{"compound": "titanium-doped In2O3 (Ia-3) containing 4.8×10²⁰ cm⁻³ of substitutional Ti_In (1.56% of that sublattice)", "system": "periodic array of neutral dopants, site beside 6 O, at the undoped r2SCAN lattice, site symmetry 2", "method": "DFT (r2SCAN)", "remark": "the same calculation in HSE06 missed its lab check; another form is close in energy, and other methods may prefer it", "relative SOC correction to m_opt for the undoped host with rigid bands at the same electron concentration n [%]": 0.0}
{"compound": "a-Ga2O3", "system": "O atom (bonded to 4 Ga; to 3 Ga without the defect; 3.30 Å from the defect) at interstitial H (charge +1; as a hydroxyl; nearest metals Ga at 2.3 Å, Ga at 2.6 Å, Ga at 2.7 Å, Ga at 2.7 Å and Ga at 2.9 Å)", "method": "DFT (r2SCAN)", "remark": "such values missed their lab check; a learned potential made the glass", "¹⁷O quadrupolar coupling constant C_Q [MHz]": -3.12, "electric field gradient asymmetry parameter": 0.45}
{"compound": "the reaction AlCl3* → AlCl2* + Cl* on Al/Co-terminated CoAl(110) precovered with 3.3 CH2CHCH2 per nm²", "system": "0.91 nm² cell", "method": "RPBE//rev-vdW-DF2", "remark": "the barrier may be too high, as the path starts above the reactants' lowest state; the saddle has no imaginary mode on a rigid slab; the layer rearranges into a higher form than its reference, and a lower one may exist", "intrinsic activation energy of the surface step, from the adsorbed reactant [eV]": 0.69, "ETS − E(gas-phase reactant) [eV]": 0.04}
{"compound": "Al(EtCp) adsorbed on Al-terminated NiAl(100)", "method": "rev-vdW-DF2", "remark": "an adsorbate's ring lies on the surface, and has nearly left its metal", "minimum Al-Al bond length between adsorbate and surface [Å]": 2.58, "shortest C–Al bond length between adsorbate and surface [Å]": 2.04, "longest C–C bond in the adsorbed species [Å]": 1.57, "Al-C bond length of the adsorbed species [Å]": 2.00}
{"compound": "SiHCl2 adsorbed on Si-terminated CoSi2(111) precovered with 3.4 acac per nm²", "system": "1.49 nm² cell, acac: acetylacetonate", "method": "rev-vdW-DF2", "remark": "the surface itself rearranges; the layer has a lower arrangement that the search missed", "Bader charge on the adsorbate (net) [e]": -0.54, "Δφ on adsorption [eV]": 0.08, "highest harmonic vibrational frequency of the adsorbate [1/cm]": 2369}
{"compound": "(001)Si/Si2N2O structure", "system": "Si dangling bond (backed by two N and one O) (charge +1; 3.6 Å into the amorphous Si2N2O from the interface; nearest its centre are Si at 0.0 Å, N at 1.6 Å and O at 1.7 Å) in a stack", "method": "PBEsol on HSE06 geometries", "remark": "atoms' shifts narrowly missed their lab check; one small model of the interface", "change in initial-state Si 2p binding energy caused by the defect at one atom 0.0 Å from its centre [eV]": 1.51, "change in initial-state N 1s binding energy caused by the defect at one atom 1.6 Å from its centre [eV]": 0.81, "change in initial-state O 1s binding energy caused by the defect at one atom 1.7 Å from its centre [eV]": 0.98, "change in initial-state N 1s binding energy caused by the defect at one atom 1.7 Å from its centre [eV]": 0.71, "change in initial-state N 1s binding energy caused by the defect at one atom 1.9 Å from its centre [eV]": 2.01, "change in initial-state Si 2p binding energy caused by the defect at one atom 2.4 Å from its centre [eV]": 1.04}
{"compound": "trigonal tungsten hemicarbide", "space_group": "#162", "system": "Y(W) defect", "method": "DFT (r2SCAN)", "q_Bader(Y) [e]": 1.55, "local magnetic moment on Y [Bohr magnetons]": 0, "Ω_rel [Å³]": 8.5, "shortest yttrium-carbon distance [Å]": 2.25}
{"compound": "low quartz (silicon(IV) oxide)", "system": "Zr(Si)-Cu(i), charge +1, atom: Zr with 4 O at 1.91 to 2.00 Å, part of the defect", "method": "PBEsol ΔSCF on r2SCAN geometries", "remark": "such values missed their lab check, which had only other elements", "Zr 3d core-level shift with respect to Zr_Si in the 0 charge state [eV]": 1.01}
{"compound": "alpha-aluminum(III) oxide", "system": "Ca(Al)-H(i), charge +1, spin 1/2, about C1 symmetry, nucleus: Al with 6 O at 1.79 to 2.24 Å, 2.24 Å from the atom with the most spin", "method": "DD-PBE0 on HSE06 geometries", "remark": "the isotropic part lacks core polarization", "isotropic component of the aluminum-27 hyperfine interaction [MHz]": -23.4, "axial part b of the aluminum-27 hyperfine interaction (A∥ = A_iso + 2b) [MHz]": 0.44}
{"compound": "gallium monoarsenide", "system": "S(As)-Sn(Ga), in its lowest form at each charge", "method": "hybrid DFT (HSE06)", "Ω_rel at q = 0 [Å³]": 11.0, "biaxial strain coefficient of the formation energy, (001) plane, tensile strain positive, charge state q = 0 [meV/%]": -57, "minimum ∂E_form/∂ε over orientations, uniaxial tension along [110] with lateral relaxation, charge state 0 [meV/%]": -68, "highest slope of formation energy vs. tensile strain among defect orientations, uniaxial stress along [110], charge 0 [meV/%]": 12}
{"compound": "monoclinic hafnium(IV) oxide", "system": "Ca(Hf)-W(Hf), charge 0, atom: Ca with 7 O at 2.19 to 2.42 Å, part of the defect", "method": "PBEsol ΔSCF on r2SCAN geometries", "remark": "such values missed their lab check, which had only other elements", "Ca 2p core-level shift with respect to Ca_Hf in the -2 charge state [eV]": 0.63}
{"compound": "SiH4 adsorbate on Si-terminated TaSi2(10-12) bearing 7.9 Br atoms nm⁻²", "system": "1.53 nm² cell", "method": "r2SCAN+rVV10//rev-vdW-DF2", "remark": "the same calculation in rev-vdW-DF2 missed its lab check on clean surfaces; the surface itself rearranges; it may split as it lands; an adsorbed state may be short-lived; the layer has a lower arrangement that the search missed; may include a further rebuilding of the surface; the clean surface was searched harder than the layer; it binds differently on the clean surface", "change in adsorption energy relative to the clean surface (positive = weaker binding) [eV]": 0.71}
{"compound": "reaction Ni(tmeda)Cl* + AlH(CH3)2Cl* → Ni(tmeda)(CH3)Cl* + AlH(CH3)Cl* on Al-terminated Ni2Al3(10-11)", "system": "tmeda: tetramethylethylenediamine", "method": "RPBE//rev-vdW-DF2", "remark": "this method puts whole depositions too far uphill; a bond is so stretched that an adsorbate may be little more than its pieces", "reaction energy relative to isolated adsorbed species, without coadsorbate interactions [eV]": 0.49}
{"compound": "shorted Hf0.5Zr0.5O2-based FeCAP (Pca21 phase, (111) orientation) with Ir(111) electrodes", "system": "6 cation planes thick, ordered alloy, fcc Ir strained to fit the film, abrupt single-domain model, polarization counted from cubic fluorite, with 1/2 O added for each outermost cation at its top interface", "method": "LDA on r2SCAN+rVV10 geometries", "remark": "not checked against measurements; such voltages were far off in lab checks, mostly with the wrong sign", "built-in voltage Vbi (top minus bottom electron barrier, D = 0) [V]": 0.48}
{"compound": "clean Si(001)-2×1, with its top two layers of Ge", "system": "reaction SiH3CH3(g) → SiH2CH3* + H* (dissociative adsorption) at the two atoms of one dimer (bare Ge and bare Ge), 2.36 nm² cell", "method": "r2SCAN+rVV10", "length of the newly formed Si-Ge bond in the product [Å]": 2.37, "length of the newly formed H-Ge bond in the product [Å]": 1.54}
{"compound": "amorphous 3:1:1 indium-gallium-zinc oxide", "system": "O atom (bonded to 4 In; 3.25 Å from the defect) at an O vacancy holding one H (charge +1; as H on metal; the missing O was bonded to 4 In; nearest metals In at 2.1 Å, In at 2.2 Å, In at 2.6 Å, In at 2.6 Å and In at 3.7 Å)", "method": "DFT (r2SCAN)", "remark": "not checked against measurements; a learned potential made the glass; without the cell's charged background, about 0.2 eV higher per unit of positive charge; with the core hole its sign may differ", "initial-state O 1s core-level binding energy shift relative to the O average in the defect-free film [eV]": 0.50, "ΔEB(O 1s, initial state) with respect to the same site in the defect-free cell [eV]": 0.08}
{"compound": "aluminium nitride", "system": "Be(Al)-Hf(Al), charge -1, spin 1/2, about C1 symmetry, nucleus: Al with 4 N at 1.87 to 1.90 Å, 5.36 Å from the atom with the most spin", "method": "DD-PBE0 on HSE06 geometries", "quadrupole coupling constant CQ(²⁷Al) [MHz]": 2.43, "Voronoi spin population of the atom [electrons]": 0.006}
{"compound": "amorphous 4:1:1 indium-gallium-zinc oxide", "system": "O atom (bonded to 1 In, 1 Ga and 1 Zn; to 1 In, 1 Ga and 2 Zn without the defect; 3.44 Å from the defect) at interstitial H (charge -1; as H on metal; nearest metals Zn at 1.6 Å, In at 2.4 Å, Ga at 2.9 Å, In at 3.0 Å and In at 3.0 Å)", "method": "LAK on r2SCAN geometries", "remark": "such values missed their lab check; a learned potential made the glass; usually not the lowest form at this charge", "¹⁷O quadrupolar coupling constant C_Q [MHz]": 3.86}
{"compound": "a Si dangling bond (backed by three C) near the interface of SiO2 on the polar faces of 4H-SiC", "system": "0.8 Å into the 4H-SiC from interface 1, the Si face, (0001), of 4H-SiC against SiO2, total charge 0, reaction: Si• + H2S → Si-SH + H", "method": "hybrid DFT (HSE06)", "remark": "one path at one site in one model; not checked against measurements", "energy change from the isolated neutral dangling bond and gaseous H2S to the initial state [eV]": 0.85, "formation energy of the final state from the neutral dangling bond and gas-phase H2S [eV]": 2.44}
{"compound": "cubic Y2O3", "space_group": "Ia-3", "system": "Al on Y's site next to a vacancy of O, charge +1, spin 1/2, on the Y site with 6 O at a mean 2.28 Å, about C1 symmetry, nucleus: Y with 5 O at 2.20 to 2.34 Å, 4.1 Å from the atom with the most spin", "method": "DD-PBE0 on HSE06 geometries", "remark": "hardly checked against measurements for such a metal; the orbital term is left out, and may be large; the isotropic part lacks core polarization", "A_iso(⁸⁹Y) [MHz]": -72.6, "⁸⁹Y dipolar hyperfine coupling constant T (A∥ = A_iso + 2T) [MHz]": -5.06}
{"compound": "isolated Ta adatom at the B-type step (triangular microfacet) on Pd(111)", "method": "transition-state theory on PBEsol", "remark": "the same calculation in r2SCAN+rVV10 missed its lab check on barriers; the adatom is metastable, as it's lower once it enters or rearranges the surface; the program warned about an electronic state; the prefactor is assumed, and may be tenfold off", "single-path hop rate of a step-attached adatom along the step foot at 25 °C [s⁻¹]": 3e+06, "single-path hop rate of a step-attached adatom along the step foot at 100 °C [s⁻¹]": 6.9e+07, "single-path hop rate of a step-attached adatom along the step foot at 250 °C [s⁻¹]": 2.7e+09, "single-path hop rate of a step-attached adatom along the step foot at 400 °C [s⁻¹]": 2.2e+10}
{"compound": "Ga-Zn-O in the amorphous phase (Ga:Zn at. ratio 1:1)", "system": "Ga atom (bonded to 4 O; to 5 O without the defect; 2.31 Å from the defect) at an O vacancy with one H 2.2 Å away (charge -1; as H on metal; the missing O was bonded to 1 Ga and 3 Zn; the metals nearest to the vacant site are Zn at 1.5 Å, Zn at 1.9 Å, Zn at 2.1 Å, Ga at 2.3 Å and Ga at 3.4 Å)", "method": "HSE06 on r2SCAN geometries", "remark": "such values missed their lab check; a learned potential made the glass; the structure isn't a minimum in HSE06; metals trap two of the electrons", "nuclear quadrupole coupling constant C_Q of ⁷¹Ga [MHz]": 30.8}
{"compound": "monoclinic zirconium(IV) oxide", "space_group": "#14", "system": "Nb(Zr)-Si(Zr), charge -1, spin 1, about C1 symmetry, nucleus: Nb with 7 O at 2.15 to 2.30 Å, part of the defect and with the most spin", "method": "DD-PBE0 on HSE06 geometries", "Voronoi spin population of the atom [electrons]": 1.479}
{"compound": "pristine p(2×2)-reconstructed Ge(100) with buckled dimers", "system": "surface Ge atom (bonded to 3 Ge, and to C of the adsorbate; 0.3 Å below the adsorbate-free surface's top heavy atom; Ge-Ge 2.50 to 2.63 Å, Ge-adsorbate C 1.98 Å) beside the adsorbed product of the step ZnEt* → Zn* + Et* (earlier: ZnEt2 dissociates at its bond to Et), coverage 0.78 per nm²", "method": "HSE06 ΔSCF on r2SCAN+rVV10 geometries", "remark": "its lab check passed, but had no case like this; a 3p hole stands in for the 3d one; the product may have lower forms", "EB(Ge 3d5/2) (adsorbate-free surface E_vac = 0, calibrated to one experimental line) [eV]": 33.95, "Ge 3d5/2 binding energy shift relative to the substrate peak [eV]": 0.13}
{"compound": "gaseous Ru(CO)(tBu-dad)⁻", "system": "doublet, anion of: carbonyl(1,4-di-tert-butyl-1,4-diazabutadiene)ruthenium", "method": "PBE0-D3(BJ)//ωB97X-D3(BJ)", "relative electronic energy of the quartet state (doublet = 0) [eV]": 0.09}
{"compound": "bare Cu(100)", "system": "Si atom (in ClH2Si; bonded to 2 H and Cl, and to 2 Cu of the surface) of reacted SiH2Cl2 (split into ClH2Si (on Cu) and Cl (on Cu)), coverage 0.99 per nm²", "method": "RPBE ΔSCF on r2SCAN+rVV10 geometries", "remark": "its lab check passed, but had no case like this; other products may be lower", "Si 2p3/2 core-level binding energy (CLBE, Fermi-level reference, aligned to one measured peak) [eV]": 100.41}
{"compound": "reaction Rh(cyclo[CH2CH2CHCHCH2CHCHCH])(EtCp)* → Rh(EtCp)* + cyclo[CH2CH2CHCHCH2CHCHCH]* on Rh(100)", "method": "rev-vdW-DF2", "remark": "this method missed its lab check; a bond is so stretched that an adsorbate may be little more than its pieces; close to its periodic image, so may depend on the cell's size; the barrier may be far too high, as the path may not begin at the reactant's lowest pose; the path may not begin at the reactant's pose; DFT didn't follow the whole path; the saddle is mainly another motion than the bond's breaking", "intrinsic activation energy of the surface step, from the adsorbed reactant [eV]": 0.61}
{"compound": "first transition state for NH3-assisted hydrolysis of the Ge–Si bond in Ge(SiH3)2(OH)-SiH3 (SiGe cluster model) in aqueous solution", "system": "3 further explicit waters, etchant at 1 mol/L, associative path; at this point: Ge-O forms and H transfer", "method": "B3LYP-D4/C-PCM", "internuclear distance of the scissile Ge–Si bond to the leaving group [Å]": 2.396, "modulus of the imaginary frequency ωi [1/cm]": 489, "length of the partially formed Ge-O bond [Å]": 2.603, "angle between the incoming and leaving groups at the reaction center [deg]": 79}
{"compound": "amorphous 3:2:1 indium-gallium-zinc oxide", "system": "O atom (bonded to 2 In and 2 Ga; 3.22 Å from the defect) at an O vacancy (charge +2; the missing O was bonded to 1 In and 2 Ga; nearest metals Ga at 1.9 Å, Ga at 2.1 Å, In at 2.1 Å, In at 3.3 Å and Ga at 3.5 Å)", "method": "DFT (r2SCAN)", "remark": "not checked against measurements; a learned potential made the glass; includes a lasting rearrangement of the glass; without the cell's charged background, about 0.2 eV higher per unit of positive charge; with the core hole its sign may differ", "initial-state O 1s core-level binding energy shift relative to the O average in the defect-free film [eV]": 0.45, "ΔEB(O 1s, initial state) with respect to the same site in the defect-free cell [eV]": 0.09}
{"compound": "zinc blende AlN co-doped with 4.17% Li and 8.33% Hf on the cation sites", "system": "stress-free, one quasi-random Al42Hf4Li2N48 cell", "method": "DFT (PBEsol)", "remark": "not checked against measurements", "lattice parameter a [Å]": 4.432}
{"compound": "hafnium zirconate", "space_group": "#7", "system": "Al(Zr)-H(i), net spin 1 μB at charge -1 and 0 μB at charge -2, in a metastable form at charge -1", "method": "DD-r2SCAN", "remark": "one charge is never the lowest (negative U); the host also self-traps holes; such values missed their lab check", "Eem^vert (h⁺ capture, initial q = -2) [eV]": 0.94, "vertical optical ionization energy, hole to the valence band, initial charge state -1 [eV]": 5.36}
{"compound": "InAs (F-43m) at a substitutional Ga doping level of 2.8×10²⁰ cm⁻³ (In-site dopant fraction x = 1.56%)", "system": "periodic array of neutral dopants, at the undoped r2SCAN+rVV10 lattice", "method": "DFT (r2SCAN)", "remark": "not checked against measurements", "average linear lattice expansion if the cell were free to relax [%]": -0.108, "(Δa/a)/N_dopant [Å³]": -3.89, "computed ΔEg from dopant-induced strain only [eV]": 0.018}